* BaMgCu2Al2 [P-3m1]: PET-MAD-S 1.6 (machine-learned potential) bulk modulus B 55 GPa
* K₂AcSbSe₄ [P2/m]: DFT-PBEsol bulk modulus B 34 GPa
* Cd4SnSe3Te2 [R3m]: PET-OMAD-S (machine-learned potential) bulk modulus B 57 GPa
* HfPtPd₂ [P4/mmm]: SevenNet-0 (machine-learned potential) bulk modulus B 202 GPa